Calculated properties

Calculations on the process HOF(g) + e⁻ → OF(g) + H⁺(g) + 2e⁻ with PBE0-D3(BJ)//ωB97X-D3(BJ) (remark: not checked against measurements) yield a thermochemical threshold energy at 0 K of 17.62 eV.